Computed values

Q: What does SCAN+rVV10 give for MgCdSe2 in Pmn21?
A: The formation energy from the elements is -0.97 eV atom⁻¹.

Q: What does PET-OMat-S (machine-learned potential) give for Ta3P5 in Cmcm?
A: The formation energy from the elements is -0.32 eV atom⁻¹.

Q: What does r2SCAN+SOC give for Al5P3Sb2 in R3m?
A: The formation energy from the elements is -0.47 eV atom⁻¹.

Q: What does SevenNet-0 (machine-learned potential) give for Sr3Y2O6 in I4/mmm?
A: The formation energy from the elements is -2.99 eV atom⁻¹.

Task: estimate the HSE result for Pd7Cu in Fm-3m (remark: doubtful: it includes the strain energy of another functional's geometry).
Answer: formation energy from the elements -0.06 eV atom⁻¹

Task: estimate the r²SCAN result for Hg6S4SeTe in P3m1.
Answer: formation energy from the elements -0.20 eV atom⁻¹

Q: What does optB88-vdW give for Ta3VW4 in P4/mmm (remark: doubtful: it includes the strain energy of another functional's geometry)?
A: The formation energy from the elements is -0.07 eV atom⁻¹.

Q: What does vdW-DF2 give for Be3Zn2Se5 in R3m (remark: doubtful: it includes the strain energy of another functional's geometry)?
A: The formation energy from the elements is -0.73 eV atom⁻¹.